{"compound": "A15 Nb3Ge", "space_group": "Pm-3n", "system": "Sc substituting for Ge, 12.5% Sc", "method": "HSEsol", "density of states within about 0.4 eV of the Fermi energy [states/eV per atom]": 0.750}
{"compound": "NbMo5", "space_group": "C2/m", "system": "(010) surface, 8.9 Å film", "method": "WC", "remark": "doubtful", "density of states within about 0.2 eV of the Fermi energy [states/eV per atom]": 0.791}
{"compound": "Ag2AlTe3", "space_group": "Cc", "method": "r2SCAN", "enthalpy of formation [eV per atom]": -0.3}
{"compound": "Mo2N3", "space_group": "Cm", "method": "HSE06", "calculated HOMO-LUMO energy gap ΔEHL [eV]": 0.000}
{"compound": "InRh2Zr2", "space_group": "P4/mbm", "system": "neutral Rh-on-In antisite (Rh(In)), vs. pure elements, 30 atoms/cell", "method": "HSE06", "remark": "doubtful: it includes the strain energy of another functional's geometry", "energy of formation [eV]": 0.2}
{"compound": "B3Be3F4LiO9Sr3", "space_group": "R3m", "method": "MS2", "calculated width of the largest electronic gap close to EF [eV]": 5.368, "calculated HOMO-LUMO energy gap ΔEHL [eV]": 5.368}
{"compound": "AgGaSe3Zn(010)", "space_group": "Cm", "system": "8.0 Å thick", "method": "r2SCAN", "electron affinity χ [eV]": 3.9}
{"compound": "ordered Cs0.5Rb0.5MgBi", "space_group": "P4mm", "system": "Li incorporated on the Mg sublattice (Li(Mg)), 1-in-8 replacement", "method": "r2SCAN", "substitution energy E_sub [eV]": 0.4}
{"compound": "NiScSi3", "space_group": "Cmmm", "system": "neutral Si monovacancy (V(Si)) (site 3 of 3), simulation box of 50 atoms", "method": "PBEsol", "density of states within about 0.4 eV of the Fermi energy [states/eV per atom]": 0.306}
{"compound": "Se8Ta3W", "system": "neutral Se monovacancy (V(Se)) (site 3 of 4) in a sheet, simulation box of 36 atoms", "method": "r2SCAN", "remark": "doubtful: a label or description may not fit the structure that was computed", "work function [eV]": 5.5}
{"compound": "As7B3Ga4", "space_group": "Cm", "system": "neutral As monovacancy (V(As)) (site 6 of 7), simulation box of 42 atoms", "method": "LDA", "calculated HOMO-LUMO energy gap ΔEHL [eV]": 0.000}
{"compound": "ordered Sc2S0.5Te2.5", "space_group": "P-1", "system": "As incorporated on the Te sublattice (As(Te)) (site 1 of 3), 1-in-15 replacement", "method": "OFR2", "density of states within about 0.4 eV of the Fermi energy [states/eV per atom]": 0.271}
{"compound": "Rh2Sr3Zn", "space_group": "R-3c", "system": "neutral Zn monovacancy (V(Zn)), simulation box of 24 atoms", "method": "r2SCAN", "average displacement of first-nearest-neighbor atoms away from the defect site [Å]": -0.035, "maximum displacement of a host atom from its unrelaxed position [Å]": 0.069}
{"compound": "Al2CoNi2", "space_group": "R-3m", "method": "EAM (force field)", "elastic stiffness constant C44 [GPa]": 73.01, "Hill-averaged Poisson ratio": 0.333, "isotropic aggregate VP [km s⁻¹]": 6.085, "transverse elastic wave velocity in the polycrystal [km s⁻¹]": 3.046, "Debye characteristic temperature from elastic data [K]": 443.1}
{"compound": "NiPdSi2", "space_group": "P21/m", "method": "r2SCAN", "mean Pd–neighbor distance (10 nearest neighbors) [Å]": 2.619}
{"compound": "rhombohedral LaNiO3", "system": "vanadium incorporated on the Ni sublattice, 1-in-8 replacement", "method": "HSE12", "remark": "doubtful", "total magnetization of the cell [Bohr magnetons]": 3, "maximum site-projected spin moment [Bohr magnetons]": 1.689}